Crystal & Case & Functional & Remark & Result \\
\hline
H-decorated O vacancy near the interface of amorphous La$_{2}$O$_{3}$ on amorphous SiO$_{2}$ & within non-crystalline La$_{2}$O$_{3}$, 6.1 Å from interface no. 1 & HSE & one site in one model; a metastable level; the passivant doesn't stay bonded at the defect; includes a wider rearrangement of the stack; its depth differs with its charge; this method missed its lab check & thermodynamic transition level ε(+2/+1) relative to the valence band maximum of amorphous La$_{2}$O$_{3}$ 2.49 eV \\
H interstitial near the amorphous La$_{2}$O$_{3}$/amorphous HfO$_{2}$ interface & 2.6 Å from interface 1 in a-HfO$_{2}$, bonded to 1 O for q = +1 and to 1 Hf + 2 La for q = -1 & TASK & one site in one model; not converged with the cell's size; its depth differs with its charge; the same calculation in HSE06 missed its lab check & thermodynamic transition level ε(+1/-1) relative to the valence band maximum of amorphous La$_{2}$O$_{3}$ 2.45 eV \\